[r2SCAN] a-Ga-Zn-O (cation ratio Ga:Zn = 1:5), O atom (bonded to 3 Zn; to 4 Zn without the defect; 3.74 Å from the defect) at interstitial H (charge -1; as a hydroxyl; nearest metals Zn at 2.3 Å, Zn at 2.3 Å, Ga at 2.4 Å, Zn at 2.4 Å and Zn at 2.6 Å) (remark: such values missed their lab check; a learned potential made the glass; it may ionize in a larger cell; metals trap two of the electrons, and in HSE06 such forms are almost never as stable as charge +1): ¹⁷O quadrupolar coupling constant C_Q = 2.00 MHz, EFG tensor asymmetry = 0.89
[LAK on r2SCAN geometries] a-In-Ga-O (cation ratio In:Ga = 1:5), O atom (bonded to 2 In and 2 Ga; 4.00 Å from the defect) at an O vacancy holding one H (charge -1; as H on metal; the missing O was bonded to 4 Ga; nearest metals Ga at 1.4 Å, Ga at 1.8 Å, Ga at 2.3 Å, Ga at 2.5 Å and Ga at 3.3 Å) (remark: such values missed their lab check; a learned potential made the glass; it may ionize in a larger cell; metals trap two of the electrons, and in HSE06 such forms are almost never as stable as charge +1): ¹⁷O quadrupolar coupling constant C_Q = -1.54 MHz
[PBEsol on HSE06 geometries] cubic BN, H interstitial complexed with C at the B position, charge +1, spin 1/2, about C3v symmetry, nucleus: H with 1 N at 1.04 Å and 1 C at 1.27 Å, part of the defect, 1.27 Å from the atom with the most spin: isotropic ¹H HFCC a_iso = -33.5 MHz, ¹H anisotropic hyperfine constant b (A∥ = a + 2b) = 64.8 MHz, spin density integrated over the atom's Voronoi cell = 0.110 electrons
[r2SCAN] bixbyite Sc2O3, N at the O position complexed with F at the O position, charge 0, C1 symmetry, atom: the defect's N, with 4 Sc as neighbours: highest local vibrational mode (LVM) frequency with only this atom allowed to move = 652 cm^-1, ν̃_E (intermediate-stiffness axis, all other atoms fixed) = 524 cm^-1, Einstein wavenumber along the softest principal axis (all other atoms fixed) = 498 cm^-1
[r2SCAN with semicore states] a-Ga-Zn-O (cation ratio Ga:Zn = 1:1), O atom (bonded to 1 Ga and 3 Zn at 1.87 to 2.07 Å), non-defective cell, melt-quench realization 7 (remark: such values missed their lab check; a learned potential made the glass): ¹⁷O quadrupolar coupling constant C_Q = 3.12 MHz
[transition-state theory with Eckart tunneling on ωB97M-V//ωB97X-D3(BJ)] gas-phase reaction between MoO2Cl2 and GeH3 yielding MoO2Cl and GeH3Cl by abstraction (remark: not checked against measurements; part of the path wasn't followed, so the barrier may be higher; overstated, as the saddle lies below the reactants): base-10 logarithm of the high-pressure-limit probability of reaction per collision at 100 °C = -2.9, base-10 logarithm of the high-pressure-limit probability of reaction per collision at 200 °C = -3.3, base-10 logarithm of the high-pressure-limit probability of reaction per collision at 300 °C = -3.5, base-10 logarithm of the high-pressure-limit probability of reaction per collision at 400 °C = -3.6
[ωB97M-V/SMD//B3LYP-D4] aqueous-phase scission of the silicon–nitrogen bond in SiF3-N(CH3)SiH3 (a molecular model for SiCN) by the HF2⁻ ion, explicit solvation by 3 further H2O, 1 mol dm⁻³ etchant, by an associative mechanism (remark: this method missed its lab check; the change with temperature is unreliable; ωB97M-V's Si-N barriers are far below those from measured etch rates): ΔG‡ at 80 °C (maximum rise in G from the reactants or any prior minimum) = 37.8 kJ mol⁻¹, log10 of the reaction rate per bond in 1/s from the Eyring equation at 80 °C with 1 M etchant = 7.3
[rev-vdW-DF2] amorphous InGaZnO4 slab bearing 6.9 OH per square nanometer of surface, band of the W-F stretch of F bonded to W (the lower in wavenumber of 2 such; one mode per cell) at the reacting site after the step O-H* + O-WF5* → (O)2WF4* + HF (earlier: WF6 binds at O-H and loses F as HF), computational cell 1.2 nm² in area (remark: one small patch, and a learned potential made the glass; the product may have lower forms): average length of the stretching bonds = 1.920 Å
[HISS] ordered Hf0.5Zr0.5O2 (space group Pc), Sb at the Hf position, M_tot = 1 μ_B at q = -4, M_tot = 0 μ_B at q = -5 (remark: one charge is never the lowest (negative U); the same atoms are lower as another defect; an unsure charge correction): mass-weighted lattice relaxation ΔQ between the -4 and -5 charge states = 5.22 amu^½ Å, peak atomic displacement for the -4/-5 charge-state pair = 0.54 Å
[HSE06 (partly with r2SCAN force constants) + T-matrix] 2H-AlN, Ni interstitial, q = +2, spin state 2S = 2 (remark: not checked against measurements; the defect's scattering is probably a little low; a charged defect's resonance can depend on the cell's size; leaves out scattering by the defect's spin or reorientation): frequency of the lowest phonon-scattering resonance, sharp or broad, determined from scattering phase shifts = 5.7 THz
[optB86b-vdW on r2SCAN geometries] Ru2Al3 (space group I4/mmm), Pd on Al's site, the lowest of the inequivalent sites (remark: not checked against measurements): solution energy of Pd relative to bulk Pd and bulk Al = 1.53 eV
[r2SCAN] amorphous 1:3:2 indium-gallium-zinc oxide, Ga atom (bonded to 4 O; 3.03 Å from the defect) at an O vacancy holding one H (charge +1; as H on metal; the missing O was bonded to 2 In, 1 Ga and 1 Zn; nearest metals In at 2.0 Å, Zn at 2.1 Å, In at 2.4 Å, Ga at 3.0 Å and Ga at 3.3 Å) (remark: such values missed their lab check; a learned potential made the glass): ⁷¹Ga quadrupolar coupling constant C_Q = 43.3 MHz, EFG tensor asymmetry = 0.32
[HSE06 on r2SCAN geometries] an extra Rh atom in amorphous Ta3N5, charge -1, Fermi level at mid-gap, mean over cells' lowest sites (remark: not checked against measurements; a learned potential made the glass; charge or spin leaves the guest in some cells): E_sol (ref. free Rh atom) = -3.73 eV
[ωB97M(2) with measured sublimation enthalpies] reaction Ir(C2H4)2(acac)(g) + 9/2 CH3OH(g) → Ir(s) + Hacac(g) + 9/2 HCHO(g) + 4 CH4(g), Hacac: acetylacetone (enol), acac: acetylacetonate (remark: the same calculation in ωB97M-V missed its lab check): enthalpy of reaction at 298 K = 0.25 eV
[PBEsol on r2SCAN geometries] Ti5Si3 (space group P63/mcm), K at the Si position, chemical potentials bounded by the elemental phases or spontaneous vacancy formation, competing compounds not considered (remark: not checked against measurements): defect formation energy of dissolved K, Ti-rich chemical potentials, bulk K reference = 5.74 eV, defect formation energy of dissolved K, Si-rich chemical potentials, bulk K reference = 7.98 eV
[RPBE//r2SCAN+rVV10] H-covered GaN(10-10) at a coverage of 6.1 H atoms/nm², starting from the clean surface, periodic surface cell, 0.99 nm² in area: vacuum-level shift ΔE_vac from the unmodified surface, with the slab-interior potential as reference = -0.03 eV
[HSE06] baddeleyite (ZrO2), C at the O position complexed with C at the O position, charge -1, spin 1/2, on the O site with 4 Zr at a mean 2.21 Å and the O site with 3 Zr at a mean 2.09 Å, about C1 symmetry, nucleus: O with 3 Zr at 2.06 to 2.13 Å, 4.9 Å from the atom with the most spin (remark: this charge is never the stable one): isotropic hyperfine interaction with the oxygen-17 nucleus = -6.25 MHz, A_dip(¹⁷O) (A∥ = A_iso + 2A_dip) = -0.79 MHz, e²qQ/h for ¹⁷O = -1.00 MHz, asymmetry parameter of the electric-field-gradient (EFG) tensor = 0.22, spin density integrated over the atom's Voronoi cell = 0.005 electrons, PAW-sphere s spin population of the atom = 0.001 electrons
[HSE06] tetragonal SrTiO3 (space group I4/mcm), Au at the Ti position, charge 0, spin 1/2, about C1 symmetry, nucleus: O with 1 Au at 1.98 Å, 1 Ti at 2.00 Å and 3 Sr at 2.59 to 2.84 Å, 1.98 Å from the atom with the most spin, mean of 2 alike (remark: this charge is never the stable one; some of the distortion may be the host's own): p contribution to the site's PAW-sphere spin magnetisation = 0.021 electrons
[DD-PBE0 on HSE06 geometries] corundum (Al2O3), Se at the O position, charge +1, spin 1/2, about C2 symmetry, nucleus: O with 4 Al at 1.83 to 2.11 Å, 2.77 Å from the atom with the most spin, mean of 2 alike (remark: this charge is never the stable one): isotropic hyperfine interaction with the oxygen-17 nucleus = -6.11 MHz, A_dip(¹⁷O) (A∥ = A_iso + 2A_dip) = -2.57 MHz, e²qQ/h for ¹⁷O = 2.46 MHz, spin density integrated over the atom's Voronoi cell = 0.013 electrons
[rev-vdW-DF2] OH-terminated α-cristobalite SiO2(101) with 4.9 single Si-OH groups per nm², band of the antisymmetric Si-O stretch of O bonded to two Si (one mode per cell) at the reacting site after the step O-H* + SiMe3(OEt) → O-SiMe2(OEt)* + CH4, computational cell 1.6 nm² in area (remark: such values missed their lab check in r2SCAN+rVV10; the product may have lower forms): ν̃_harm = 1153 cm^-1
[r2SCAN on r2SCAN+rVV10 geometries] bare, unpassivated (001) surface of the monoclinic polymorph of HfO2, surface Hf atom (bonded to 4 O and H; 0.9 Å below the adsorbate-free surface's top heavy atom) beside intact adsorbed B2H6, at a coverage of 0.95/nm² (remark: the surface is metastable, as it has a lower form; at best metastable, as a reacted form is lower; a bond of the surface opens): ground-state QTAIM charge of Hf = 2.50 e, QTAIM charge of Hf in the presence of the core hole, including the hole's charge = 2.63 e
[RPBE//r2SCAN+rVV10] Ge(100)-(2×1), with one H on each dimer atom, after replacing 0.8 H per nm² by Cl, 1.28 nm² cell (remark: r2SCAN+rVV10 missed its lab check on level shifts): vacuum-level shift ΔE_vac from the unmodified surface, with the slab-interior potential as reference = 0.29 eV
[PBEsol at r2SCAN's lattice] bixbyite In2O3 (space group Ia-3), Mg on In's site next to Si on In's site, charge 0, C1 symmetry (remark: the structure may be metastable in r2SCAN; further local modes may be missing): mean Si–O distance (defect Si to 4 O neighbours) = 1.712 Å, mean Mg–O distance (defect Mg to 3 O neighbours) = 2.108 Å
[r2SCAN+rVV10] clean Si(111)-(2×2) with adatoms, reaction Sb2(g) → Sb2* (adsorption of a growth species), slab model with a 1.54 nm² lateral cell (remark: not checked against measurements; a bond of the slab itself opens): Ead (< 0 for a bound adsorbate) = -3.89 eV
[HSE06 ΔSCF] SiO2 on 4H-SiC(1-100), O atom (bonded to 3 Si at 1.72 to 1.84 Å; 4.8 Å from the defect's centre; 5.9 Å into the amorphous SiO2 from the other interface) at an O vacancy (charge +2; 4.6 Å into the amorphous SiO2 from the interface) in a stack (remark: atoms' shifts narrowly missed their lab check; one small model of the interface; atoms move off their sites; not converged with the cell's size): O 1s BE shift (reference: mean peak position inside the amorphous SiO2, defect absent) = 3.00 eV
[HISS] V_Ga near the interface of Al2O3 with the As-terminated (001) face of In0.5Ga0.5As, distance 5.4 Å into In0.5Ga0.5As from interface 2, As-terminated (001) lower face of In0.5Ga0.5As meeting Al2O3, site coordinated by 4 As (remark: one site in one model; a metastable level in HSE06; the defect moves or rebonds away from this site; includes a wider rearrangement of the stack; the same calculation in HSE06 missed its lab check): 0/-1 CTL relative to the In0.5Ga0.5As VBM = 0.36 eV
[HSE06] Si on Hf's site near the interface of monoclinic HfO2(001) on amorphous SiO2, interface 1, 5.8 Å deep in monoclinic HfO2, 7 bonds to O (remark: one site in one model; includes a wider rearrangement of the stack; involves a charge at which the stack's own anions bond to each other; its depth differs with its charge; this method missed its lab check): U_eff = E(q+1) + E(q−1) − 2E(q) at q = +1 = -0.65 eV
[optB88-vdW//rev-vdW-DF2] the reaction ZrCp2Cl* → ZrCpCl* + (Cp)* on Si-terminated ZrSi2(021) (axes c < a < b) (remark: this method puts whole depositions too far uphill): reaction energy with each species adsorbed separately = -0.36 eV
[rev-vdW-DF2] Si2H6 adsorbed on Si-terminated CoSi2(111) precovered with 2.7 Me-amd per nm², 1.49 nm² cell, Me-amd: N,N'-dimethylacetamidinate (remark: this method missed its lab check on clean surfaces; the layer has a lower arrangement that the search missed): adsorption energy ΔE_ads (exothermic negative) = -0.63 eV
[r2SCAN+rVV10] β-Si3N4(0001) with 6.0 NH2 and 6.0 NH per nm², band of the symmetric C-H stretch of CH2 bonded to C and Ru (2 modes per cell) at the reacting site after the step Ru(dmbd)(CO)3 → Ru(dmbd)(CO)2* + CO (dmbd = 2,3-dimethylbutadiene), 1.5 nm² cell (remark: the product may have lower forms): average length of the stretching bonds = 1.087 Å, longitudinal Cartesian force constant between the bonded atoms = 31.6 eV/Å²
[r2SCAN] amorphous 1:3:6 indium-gallium-zinc oxide, O atom (bonded to 1 Ga and 3 Zn; to 1 Ga and 2 Zn without the defect; 2.90 Å from the defect) at an O vacancy (charge +2; the missing O was bonded to 1 Ga and 3 Zn; nearest metals Zn at 2.0 Å, Zn at 2.5 Å, Zn at 2.8 Å, Zn at 2.8 Å and Ga at 3.0 Å) (remark: such values missed their lab check; a learned potential made the glass; includes a lasting rearrangement of the glass): ¹⁷O quadrupolar coupling constant C_Q = -2.65 MHz, EFG tensor asymmetry = 0.46
[HSE06] interstitial oxygen near the interface between amorphous ZrO2 and the underlying amorphous Al2O3, located 4.3 Å inside the amorphous ZrO2 layer from interface 1, coordinated by 1 O + 2 Zr at charge +2 and by 3 Zr at charge -2 (remark: one site in one model; includes a wider rearrangement of the stack; the defect moves or rebonds away from this site; its depth differs with its charge; this method missed its lab check; includes rebonding): 1D configuration coordinate offset ΔQ, charge states +2/0 = 19.1 amu^½ Å